| Compound | System | Theory | Remark | ⁷¹Ga quadrupole coupling C_Q (eQV_zz/h) [MHz] |
|---|---|---|---|---|
| non-crystalline In-Ga oxide of metal composition In:Ga = 1:1 | Ga atom (bonded to 5 O; 3.81 Å from the defect) at an O vacancy (charge 0; the missing O was bonded to 3 Ga; nearest metals Ga at 1.4 Å, Ga at 1.9 Å, Ga at 2.3 Å, In at 3.4 Å and Ga at 3.7 Å) | HSE06 on r²SCAN geometries | such values missed their lab check; a learned potential made the glass | 9.4 |